Simulation summary

ScTiCu4Al2 (space group P4/mmm), neutral scandium-on-copper antisite, 32-site supercell by DFT-PBEsol -> density of states within about 0.4 eV of the Fermi energy 0.445 states/eV per atom
Hf2TiN2 (space group C2/m), nitrogen-site carbon (next to 5 Hf and 1 Ti), 1 out of 12 by optPBE-vdW -> density of states within about 0.4 eV of the Fermi energy 0.468 states/eV per atom
Ca5Sb3 (space group P63/mcm), In substituting for Sb, 1 in 12 by r2SCAN+SOC -> density of states within about 0.4 eV of the Fermi energy 0.259 states/eV per atom
V3Mo2Pd (space group P4/mmm), neutral molybdenum-on-vanadium antisite (next to 8 Mo and 6 V), 24-site supercell by DFT (r2SCAN) -> density of states within about 0.4 eV of the Fermi energy 0.963 states/eV per atom
RhPtGa4 (space group P4/mmm), gallium-site aluminum, 1 out of 16 by DFT (r2SCAN) -> density of states within about 0.4 eV of the Fermi energy 0.424 states/eV per atom
Ni3AgCu2Sn2 (space group P-4m2) by DFT-PBEsol -> density of states within about 0.4 eV of the Fermi energy 0.514 states/eV per atom
Ca4RhAu3 (space group R-3m) by DFT (r2SCAN) -> density of states within about 0.4 eV of the Fermi energy 0.462 states/eV per atom
Ta2V2Cr3W5Mo4 (space group I-42m) by vdW-DF-cx -> density of states within about 0.4 eV of the Fermi energy 0.532 states/eV per atom
Sb6S2Se2Te5 (space group P-1), neutral antimony-on-selenium antisite, 30-site supercell by rVV10 -> density of states within about 0.4 eV of the Fermi energy 0.313 states/eV per atom
Rh3AuZn4 (space group Pmmm), Ag substituting for Au, 1 in 4 by r2SCAN+rVV10 -> density of states within about 0.4 eV of the Fermi energy 0.315 states/eV per atom
Ba3Sr2Pd (space group Immm), palladium-site indium, dopant: In, 25% by HSE12s -> density of states within about 0.4 eV of the Fermi energy 1.050 states/eV per atom
NbW2MoSe8 (space group Cm) by GFN1-xTB (tight binding) -> density of states within about 0.4 eV of the Fermi energy 0.359 states/eV per atom
Y8Te (space group P-62m), neutral Te interstitial, 27-atom cell by DFT-PBEsol -> density of states within about 0.4 eV of the Fermi energy 1.202 states/eV per atom
MgRh4Zn2Ge (space group P4/mmm) by DFT (LDA) -> density of states within about 0.4 eV of the Fermi energy 0.342 states/eV per atom
VBr2I (space group Cmcm), neutral Br vacancy, 32-atom cell by DFT (LDA) -> density of states within about 0.4 eV of the Fermi energy 0.705 states/eV per atom, spin polarisation near the Fermi level 78.89 %, net spin magnetisation per cell 16.3 μB, highest spin moment of any atom 2.127 μB
Mg3Ag4Al (space group I4/mmm) by mBEEF -> density of states within about 0.4 eV of the Fermi energy 0.230 states/eV per atom
Mn4ZnGaC2 (space group P-6m2) by hybrid DFT (HSE06) -> density of states within about 0.4 eV of the Fermi energy 0.267 states/eV per atom, spin polarisation near the Fermi level -4.32 %, highest spin moment of any atom 2.977 μB
A15 Ti3Ir (space group Pm-3n) by optB88-vdW -> density of states within about 0.4 eV of the Fermi energy 1.372 states/eV per atom
RuRh4 (space group C2/m), neutral ruthenium-on-rhodium antisite, 30-site supercell by DFT (r2SCAN) -> density of states within about 0.4 eV of the Fermi energy 1.161 states/eV per atom
Hf4Ti2CN5 (space group P3m1), neutral nitrogen-on-carbon antisite, 48-site supercell by DFT (LDA) -> density of states within about 0.4 eV of the Fermi energy 0.319 states/eV per atom
V2WSi6 (space group C222) by DFT (r2SCAN) -> density of states within about 0.4 eV of the Fermi energy 0.389 states/eV per atom
SrCo2Ga9 (space group P6/mmm), Pd substituting for Co, 1 in 4 by rVV10 -> density of states within about 0.4 eV of the Fermi energy 0.302 states/eV per atom
niobium (Nb) (space group Im-3m), arsenic substitutional, dopant: As, 12.5% by DFT-PBEsol -> density of states within about 0.4 eV of the Fermi energy 0.677 states/eV per atom
HfTi3Ni3Si5 (space group Pm), neutral vacant titanium site (next to 3 Ni, 7 Si and 2 Ti), 24-site supercell by HLE17 -> density of states within about 0.4 eV of the Fermi energy 0.690 states/eV per atom